PBEsol gives B2 BePd (space group Pm-3m) a rigidity modulus of 33.4 GPa and a tensile modulus of 95 GPa. r2SCAN+rVV10 gives monoclinic SnPbSe3 (space group P21/m) a rigidity modulus of 9 GPa and a tensile modulus of 23 GPa. r2SCAN+rVV10 predicts that tetragonal MnRbP (space group P4/nmm) has a rigidity modulus of 21 GPa and a tensile modulus of 51 GPa. r2SCAN+U predicts that monoclinic trititanium pentoxide (Ti3O5) (space group C2/c) has a rigidity modulus of 52 GPa and a tensile modulus of 140 GPa. r2SCAN+U gives hexagonal V2Fe4CdO12 (space group P63/mmc) a rigidity modulus of 44 GPa and a tensile modulus of 119 GPa. r²SCAN predicts that cubic TlLu3C (space group Pm-3m) has a rigidity modulus of 82 GPa and a tensile modulus of 191 GPa. r2SCAN+U gives monoclinic OsFeO4 (space group C2/m) a rigidity modulus of 91 GPa and a tensile modulus of 238 GPa. r²SCAN predicts that cubic Co8Mn3Si5 (space group Pm-3m) has a rigidity modulus of 128 GPa and a tensile modulus of 326 GPa. r²SCAN gives orthorhombic vanadium arsenide (VAs) (space group Cmcm) a rigidity modulus of 79 GPa and a tensile modulus of 191 GPa. r²SCAN predicts that tetragonal MoTaN (space group P4/nmm) has a rigidity modulus of 183 GPa and a tensile modulus of 462 GPa. r²SCAN gives monoclinic GaRh4NiFe6 (space group P2/m) a rigidity modulus of 64 GPa and a tensile modulus of 175 GPa. r2SCAN+U predicts that monoclinic V3Ti4SrO12 (space group C2/m) has a rigidity modulus of 57 GPa and a tensile modulus of 149 GPa. r2SCAN+rVV10 gives FeMoSi2N4F2 (space group Cm) a rigidity modulus of 59 GPa and a tensile modulus of 147 GPa. r²SCAN gives Rb3K(BF4)4 (space group Pm) a rigidity modulus of 8 GPa and a tensile modulus of 21 GPa. r²SCAN gives Mn3SnN (space group Cmcm) a rigidity modulus of 55 GPa and a tensile modulus of 137 GPa. r²SCAN predicts that monoclinic BeCN2 (space group Cc) has a rigidity modulus of 163 GPa and a tensile modulus of 387 GPa.